{"compound": "Mn2GeTe4 olivine(001) surface", "method": "r²SCAN+rVV10", "remark": "perhaps lowered by a distortion", "surface energy per unit area [J/m2]": 0.51}
{"compound": "Ag9In4", "space_group": "P-43m", "system": "(110) surface", "method": "learned potential, on a structure that it relaxed and DFT didn't", "sulfur adsorption energy predicted by a machine-learning interatomic potential on a structure optimised by the potential rather than by DFT [eV]": -0.98}
{"compound": "Ba5Ru8O24(O2)2", "space_group": "C2/m", "method": "r²SCAN", "crystallographic density Dx [g cm⁻³]": 5.14, "ΔE vs. competing phases [meV per atom]": 26, "energy of cohesion [eV/atom]": 5.02}
{"compound": "D022 VPt3", "space_group": "I4/mmm", "system": "(001) surface", "method": "r²SCAN", "work function φ [eV]": 4.87}
{"compound": "orthorhombic Sn3CuCo2Zr3", "space_group": "Imm2", "method": "r²SCAN", "maximum on-site magnetic moment [μ_B]": 0.83, "net magnetization [T]": 0.00, "absolute spin polarisation at the Fermi level [%]": 0.00, "energetic preference for ferromagnetism over the lowest-lying alternative ordering [meV per magnetic atom]": -12}
{"compound": "tetragonal Mg2LaSi2", "space_group": "P4/mmm", "method": "r²SCAN", "modulus of elasticity in shear [GPa]": 54, "elastic modulus [GPa]": 128}
{"compound": "tetragonal NiBi2O4", "space_group": "P4/ncc", "method": "r²SCAN+U", "calculated minimum direct band gap [eV]": 1.53}
{"compound": "AgCdGaTe3", "space_group": "Cm", "method": "HSEsol", "calculated minimum direct band gap [eV]": 0.71, "crystallographic density Dx [g cm⁻³]": 5.98, "ΔE vs. competing phases [meV per atom]": 22}
{"compound": "LuRuAl", "space_group": "Pnma", "method": "r²SCAN", "crystallographic density Dx [g cm⁻³]": 9.28, "ΔE vs. competing phases [meV per atom]": 15, "energy of cohesion [eV/atom]": 5.36, "density of states at the Fermi level [per eV per atom]": 0.60}
{"compound": "orthorhombic AlGa2RbF8", "space_group": "Cmme", "method": "r²SCAN+rVV10", "compression modulus [GPa]": 51}
{"compound": "Mo3Ge2Si4", "space_group": "I4/mmm", "method": "r²SCAN", "crystallographic density Dx [g cm⁻³]": 7.23, "ΔE vs. competing phases [meV per atom]": 30, "energy of cohesion [eV/atom]": 5.15, "density of states at the Fermi level [per eV per atom]": 0.07}
{"compound": "rhombohedral neodymium aluminum oxide", "method": "r²SCAN", "modulus of elasticity in shear [GPa]": 128, "elastic modulus [GPa]": 317}
{"compound": "Bi2MgTe4", "space_group": "C2/m", "system": "(10-1) surface", "method": "r²SCAN+rVV10", "surface energy per unit area [J/m2]": 0.36}
{"compound": "rhombohedral Ni3Co(0001) surface", "space_group": "R-3m", "method": "r²SCAN", "surface energy per unit area [J/m2]": 1.94}
{"compound": "tetragonal MoAg4O5", "space_group": "I-4", "method": "r²SCAN+U", "calculated band gap [eV]": 0.69}
{"compound": "monoclinic TmSr2SbO6", "space_group": "P21/c", "method": "r²SCAN", "compression modulus [GPa]": 152}